* amorphous Ga-Zn oxide (Ga:Zn = 1:5), Zn atom (neighbours O at 1.92, 1.95, 1.95 and 2.05 Å; nearest metal Ga at 3.06 Å; 5.05 Å from the defect) at an O vacancy holding one H (charge 0; as H on metal; the missing O was bonded to 4 Zn; nearest metals Zn at 2.0 Å, Zn at 2.0 Å, Zn at 2.1 Å, Zn at 2.3 Å and Zn at 3.5 Å): LAK on r2SCAN geometries (remark: a learned potential made the glass; it may ionize in a larger cell; this form is never the stable one in HSE06) s-projected atomic spin population (PAW sphere) 0.003 electrons, np↑ − np↓ within the atomic PAW sphere 0.002 electrons, d component of the site-projected spin magnetisation (PAW sphere) 0.002 electrons
* a-InGaZnO4 model prepared by cooling at 3 K/ps, In atom (neighbours O at 2.12, 2.14, 2.15, 2.16, 2.25 and 2.29 Å; nearest metal Ga at 3.17 Å; 4.9 Å from the defect) at an O vacancy holding one H (charge 0; as H on metal; the missing O was bonded to 2 In and 1 Zn; nearest metals In at 1.9 Å, In at 2.1 Å, Zn at 2.1 Å, Ga at 3.3 Å and Zn at 3.4 Å): HSE06 on r2SCAN geometries (remark: a learned potential made the glass; it may ionize in a larger cell; this form is never the stable one in HSE06) s-projected atomic spin population (PAW sphere) 0.008 electrons, np↑ − np↓ within the atomic PAW sphere 0.004 electrons, d component of the site-projected spin magnetisation (PAW sphere) 0.001 electrons
* Ga-Zn-O in the amorphous phase (Ga:Zn at. ratio 2:1), Ga atom (neighbours O at 1.86, 1.91 and 1.92 Å; nearest metal Ga at 2.92 Å; 2.04 Å from the defect) with the most spin in its sphere at an O vacancy holding one H (charge 0; as H on metal; the missing O was bonded to 2 Ga and 1 Zn; nearest metals Ga at 1.8 Å, Ga at 2.0 Å, Zn at 2.4 Å, Ga at 3.6 Å and Ga at 3.6 Å): r2SCAN meta-GGA (remark: a learned potential made the glass; it may ionize in a larger cell; this form is never the stable one in HSE06) s-projected atomic spin population (PAW sphere) 0.199 electrons, np↑ − np↓ within the atomic PAW sphere 0.115 electrons, d component of the site-projected spin magnetisation (PAW sphere) -0.002 electrons
* a-In–Ga–Zn–O with cation ratio In:Ga:Zn = 5:1:6, O atom (neighbours Zn at 2.05 Å (which has 4 O), In at 2.15 Å (6 O), In at 2.20 Å (5 O), In at 2.31 Å (5 O); 3.27 Å from the defect) at an O vacancy holding one H (charge 0; as H on metal; the missing O was bonded to 1 In, 1 Ga and 2 Zn; nearest metals Ga at 1.6 Å, In at 2.0 Å, Zn at 2.6 Å, Zn at 2.7 Å and Zn at 2.7 Å): HSE06 on r2SCAN geometries (remark: a learned potential made the glass; it may ionize in a larger cell; this form is never the stable one in HSE06) s-projected atomic spin population (PAW sphere) 0.007 electrons, np↑ − np↓ within the atomic PAW sphere 0.051 electrons